First-principles data

Q: What does HSE06 on r2SCAN geometries give for a Ga atom (bonded to 4 O; to 5 O without the defect; 2.75 Å from the defect) at interstitial H (charge +1; as a hydroxyl; nearest metals Zn at 2.2 Å, Ga at 2.4 Å, In at 2.7 Å, Ga at 2.8 Å and In at 2.9 Å) in amorphous form of InGaZnO4 (remark: such values missed their lab check; a learned potential made the glass)?
A: The ⁷¹Ga quadrupole coupling constant (C_Q) is -22.4 MHz.

Task: estimate the HSE06 on r2SCAN geometries result for a Ga atom (neighbours O at 1.85, 1.91, 1.93 and 2.06 Å; H at 1.63 Å; nearest metal Ga at 2.92 Å; 1.63 Å from the defect) at an O vacancy holding two H (charge +2; as one H on metal and a hydroxyl; the missing O was bonded to 3 Ga; nearest metals Ga at 1.8 Å, Ga at 1.9 Å, Ga at 2.2 Å, Ga at 2.8 Å and Ga at 2.9 Å) in amorphous form of Ga2O3 (remark: such values missed their lab check; a learned potential made the glass).
Answer: ⁷¹Ga quadrupole coupling constant (C_Q) -11.7 MHz and quadrupolar asymmetry 0.46